Simulation summary

Cd2HfZrN4 (P2/m, no. 10), at the lattice parameters of Mg2HfZrN4 / HSE06 / compression modulus 316 GPa
ordered Mg$_{0.5}$Cd$_{0.5}$ (R$\bar{3}$m, No. 166) / MACE-MPA-0 (machine-learned potential) / compression modulus 35 GPa
TiHf$_5$C$_4$N$_2$ (C2/m, No. 12) / PET-OMat-S (machine-learned potential) / compression modulus 243 GPa
RuMo$_7$ (Im$\bar{3}$m, No. 229) / PBEsol / compression modulus 284 GPa
Cu$_3$Cr (I4/mmm, No. 139), using the CrAl$_3$ cell parameters / r2SCAN / compression modulus 50 GPa
CuSc$_2$ (I4/mmm, No. 139) / PET-OMat-S (machine-learned potential) / compression modulus 65 GPa
CoY$_4$Te$_3$ (Cmmm, No. 65) / SevenNet-l3i5 (machine-learned potential) / compression modulus 52 GPa
Zn$_4$RhY (F$\bar{4}$3m, No. 216) / MACE-MPA-0 (machine-learned potential) / compression modulus 130 GPa
Al3GaS4F4 (P3m1) / HSE06+D3 / compression modulus 28 GPa
Ba$_9$Te$_2$SeC$_9$ (P$\bar{6}$2m, No. 189) / SevenNet-l3i5 (machine-learned potential) / compression modulus 31 GPa
RbK5As2 (P3m1) / r2SCAN / compression modulus 14 GPa
La$_2$RbKO$_4$ (P$\bar{6}$m2, No. 187) / r2SCAN / compression modulus 71 GPa
LiTiIrSn (F-43m), on the lattice of LiHfIrSn / BLYP / compression modulus 96 GPa
Ti$_3$S$_5$Te (P31m, No. 157), using the Hf$_3$S$_5$Te cell parameters / r²SCAN+D3(BJ) / compression modulus 14 GPa
TiGaCl6 (R-3) / SevenNet-0 (machine-learned potential) / compression modulus 19 GPa
HfZnO$_3$ (R3c, No. 161) / PBEsol / compression modulus 188 GPa
Sn$_3$Cu$_2$Ni$_2$ (Amm2, No. 38) / r2SCAN / compression modulus 94 GPa
PbAg$_8$ (I4/mmm, No. 139) / r2SCAN / compression modulus 89 GPa
Sc$_2$Te (P6$_3$mc, No. 186) / SevenNet-l3i5 (machine-learned potential) / compression modulus 46 GPa
Fe8GaGe2 (Immm) / r2SCAN / compression modulus 130 GPa
CsGeSbI$_6$ (P312, No. 149) / PBEsol / compression modulus 10 GPa
Si$_5$Se$_5$S (Cm, No. 8) / PET-OMAD-S (machine-learned potential) / compression modulus 50 GPa
ordered Sn$_{0.25}$Ge$_{0.125}$Si$_{0.625}$ (Cmm2, No. 35) / SevenNet-0 (machine-learned potential) / compression modulus 62 GPa
Au (Cmcm) / PBEsol / compression modulus 172 GPa; vs lab value: Au (fcc, Fm-3m): bulk modulus = 173.2 GPa (293 K)